| crystal | symmetry | theory | Debye temperature from elastic wave velocities [K] |
|---|---|---|---|
| Nb$_{2}$WSi$_{6}$ | No. 21 | DFT-PBEsol | 638.7 |
| Sr$_{2}$PbSnO | No. 123 | DFT (LDA) | 240.9 |
| RbAgH2Br4 | I222 | DFT-PBEsol | 129.2 |
| Zn$_{3}$AsPO$_{8}$ | No. 1 | SevenNet-l3i5 (machine-learned potential) | 385.8 |
| Ti$_{5}$Mn$_{3}$In | No. 44 | MACE-MPA-0 (machine-learned potential) | 394.7 |
| Sc$_{8}$AgGa$_{2}$ | No. 12 | DFT-PBEsol | 246.5 |
| AgInSeTe | No. 160 | DFT-PBEsol | 135.4 |
| ordered In$_{0.6}$Al$_{0.4}$As$_{0.8}$Sb$_{0.2}$ | No. 44 | PET-OMAD-S (machine-learned potential) | 251.0 |
| Ti$_{3}$VRu$_{2}$Si$_{4}$ | No. 38 | PET-OMat-S (machine-learned potential) | 564.3 |
| Rb2Ga2As2O | C2/m | MACE-MPA-0+D3(BJ) (machine-learned potential) | 232.4 |
| ordered Cd$_{0.4}$Hg$_{0.4}$Zn$_{0.2}$Se | No. 8 | MACE-MPA-0 (machine-learned potential) | 165.4 |
| HfPtSi | No. 11 | DFT-PBEsol | 366.6 |
| Sc2Zr3C4 | C2/m | DFT-PBEsol | 632.9 |
| Pd$_{3}$Se$_{2}$ | No. 63 | DFT-PBEsol | 250.6 |
| Y6SiTe3S2 | C2/m | DFT-PBEsol | 323.7 |
| ordered ScSi$_{1.5}$Ge$_{1.5}$ | No. 12 | PET-OMat-S (machine-learned potential) | 434.4 |
| La$_{3}$YNi$_{4}$O$_{10}$ | No. 6 | DFT-HSE06 | 432.8 |
| InGaWO$_{6}$ | No. 113 | DFT-PBEsol | 496.5 |
| Ag2Cu7 | Immm | DFT-PBEsol | 280.9 |
| Ru$_{5}$Pt$_{2}$ | No. 71 | DFT-PBEsol | 481.0 |
| LaZnAl | C2/m | DFT-HSE06 | 321.7 |
| ZnCdHgO$_{3}$ | No. 12 | DFT-r2SCAN | 247.6 |
| ordered Sn$_{0.5}$Ge$_{1.5}$C | No. 156 | DFT-PBEsol | 397.8 |
| Nb$_{2}$NiSi$_{2}$ | No. 12 | DFT-PBEsol | 593.9 |
| Ni2SnSb | Pbcm | DFT-PBEsol | 339.4 |
| Co2NiPtB4 | Cm | DFT-r2SCAN | 538.8 |
| Ga$_{3}$NPAs | No. 44 | DFT-PBEsol | 411.2 |
| ordered CaAuMg$_{1.5}$Zn$_{0.5}$Ga | No. 5 | DFT-r2SCAN | 283.8 |
| TiRu$_{3}$Al$_{2}$ | No. 65 | DFT-PBEsol | 499.2 |
| Pd$_{2}$Ni$_{3}$ | No. 6 | EAM (force field) | 298.9 |
| MnV$_{4}$PtC$_{2}$ | No. 71 | DFT-PBEsol | 580.4 |
| CaNb2Ir2 | I4/mmm | DFT-r2SCAN | 288.3 |